DFT results

formula & space group & system & functional & remark & result \\
\hline
trigonal Ta$_5$MoC$_3$N$_3$ & P3m1 & +2% uniaxial strain along [11-20] & GGA-PBEsol & - & theoretical band-gap energy 0.0 eV \\
trigonal Cs$_4$Au$_6$S$_5$ & P31m & -1.5% uniaxial strain along [11-20] & GGA-PBEsol & - & mean transverse strain ε$_{trans}$ 0.666 % \\
WMoS$_4$ & - & 2D form, +1.5% biaxial strain in its plane & GGA-PBE & - & E$_{strained}$ − E$_{unstrained}$ 6.328 meV atom⁻¹; average in-plane stress (tensile positive) 2.397 N/m \\
Hf3V3Al6C10 & P-3m1 & - & MACE-MPA-0 (machine-learned potential) & - & volume 11 Å^3/atom \\
monoclinic Si$_5$GeN$_8$ & Pm & +1.5% biaxial strain in the (001) plane & LDA & - & hole effective mass (harmonic mean over directions) 1.003 m0 \\
tetragonal Au$_2$ClBr & I4$_1$md & - & PBE+D3(BJ) & - & electron effective mass 0.78 m0 \\
tetragonal GeSe$_2$ & P4$_2$/mnm & - & MACE-MPA-0 (machine-learned potential) & doubtful: it relaxed to a cell whose proportions differ from the given one's by over 8% & volume 24 Å^3/atom \\
Sb2OS2 & - & sheet, +1.2% uniaxial strain in its plane, at right angles to a shortest lattice vector & r²SCAN & - & lattice parameter along the a axis 4.053 angstrom; unit-cell parameter b 10.35 angstrom; mean nearest-neighbour distance 2.275 angstrom; thickness d from the bottommost to the topmost atom 3.070 angstrom; shortest S–neighbor distance in the first coordination shell 2.416 angstrom; maximum distance from S to its first-shell neighbors 2.726 angstrom \\
cubic PtAu & Pm$\bar{3}$m & - & GGA-PBE & - & density of states within about 0.2 eV of the Fermi energy 0.757 states/eV per atom; average v$_F$ 4.612 10⁵ m/s; total energy with respect to the CuPt structure type 91.85 meV atom⁻¹ \\
PdNiIn3 & P3m1 & -1.5% uniaxial strain along [0001] & PET-OMAD-S (machine-learned potential) & - & volume 18 Å^3/atom \\
monoclinic SnTiMoTe$_6$ & Cm & - & revTPSS & - & density of states within about 0.2 eV of the Fermi energy 0.495 states/eV per atom \\
HfTaGe2 & P4/mmm & - & MACE-MPA-0 (machine-learned potential) & - & lowest optical phonon frequency at Γ (imaginary shown as negative) 30.92 1/cm \\
tetragonal Mn$_3$Co$_3$Pt$_2$ & P4mm & -2.4% uniaxial strain along [110] & PET-OMat-S (machine-learned potential) & not the ground state & E$_{strained}$ − E$_{unstrained}$ 4.840 meV atom⁻¹; longitudinal stress in uniaxial tension (+) or compression (−) -5.084 GPa \\
monoclinic TiSiO$_4$ & P2 & -3.6% uniaxial strain along [010], other dimensions held & HSE06 & - & theoretical band-gap energy 5.4 eV \\
tetragonal Zn$_2$RuPt & P4/mmm & at 2 GPa & GGA-PBEsol & - & volume 13 Å^3/atom \\
orthorhombic In$_2$B$_3$As$_5$ & Imm2 & - & PET-OMAD-S (machine-learned potential) & - & lowest optical phonon frequency at Γ (imaginary shown as negative) 59.83 1/cm \\